r2SCAN+D3(BJ) run on HfPt2S3Se3 [P3m1], Sb substituting for Se (site 2 of 3), 1 in 12 (remark: doubtful) finished: net spin moment of the cell = 0.333 μB, largest spin moment on one atom = 0.111 μB